- Al on Mo sites at the (211) twin boundary in C11b MoSi<sub>2</sub>, replacing the most tightly squeezed molybdenum atom, one solute atom for every 0.85 nm²: r²SCAN (remark: not checked against measurements) solute segregation energy, referenced to a substitutional site in bulk MoSi<sub>2</sub> (negative values favour segregation) -0.88 eV
- P substituting for Mo at the coincidence interface of tetragonal MoSi2(110) with Ti-terminated TiN(111), one solute atom per 0.71 nm², matched at 4:9 surface cells, rotated by 0.1°, TiN strained by 0.9% and 0.6%: r²SCAN (remark: not checked against measurements; an idealized interface, with no sites tried inside the TiN) solute segregation energy to the energetically preferred site from a substitutional site in bulk MoSi<sub>2</sub> (negative if bound) -4.00 eV
- As_Si substitutional defect at the coincidence-site interface of tetragonal-phase MoSi<sub>2</sub>(110) and Ta-terminated WC-structured TaN(0001), areal solute density 1/0.71 nm⁻², commensurate 4:9 surface cells, θ = 0.1°, ε(TaN) = 2.8%, 2.5%: RPBE (remark: not checked against measurements; an idealized interface, with no sites tried inside the TaN) solute segregation energy to the energetically preferred site from a substitutional site in bulk MoSi<sub>2</sub> (negative if bound) -0.21 eV
- S substituting for Mo at the coincidence interface of tetragonal MoSi2(110) with bcc Ta(110), substituting on the most compressed Mo site, one solute atom per 1.06 nm², matched at 3:7 surface cells, rotated by 24.7°, Ta strained by 1.4% and -3.1%: r²SCAN (remark: not checked against measurements; an idealized interface, with no sites tried inside the Ta) solute segregation energy, referenced to a substitutional site in bulk MoSi<sub>2</sub> (negative values favour segregation) -0.45 eV
- B substituting for Si at the coincidence interface of tetragonal MoSi2(110) with Si-terminated 3C-SiC(111), one solute atom per 0.71 nm², matched at 4:9 surface cells, rotated by 0.1°, SiC strained by -2% and -2.3%: RPBE (remark: not checked against measurements; an idealized interface, with no sites tried inside the SiC; the solute relaxes over 1 Å off that site) solute segregation energy to the energetically preferred site from a substitutional site in bulk MoSi<sub>2</sub> (negative if bound) -0.32 eV
- Si substituting for Mo at the metastable form of the coincidence interface of tetragonal MoSi2(110) with O-terminated α-quartz SiO2(0001), antisite on the Mo sublattice at 0.5 Å from the interfacial plane, 1.59 nm² per antisite, 9:7 supercell matching, rotation 19°, in-plane strain in SiO<sub>2</sub> of 4.4% and 4%: r²SCAN (remark: not checked against measurements; an idealized interface, with no sites tried inside the SiO2; the partner has distorted; the clean interface may be only metastable; the host has moments that may be an artifact) solute segregation energy, referenced to a substitutional site in bulk MoSi<sub>2</sub> (negative values favour segregation) -6.10 eV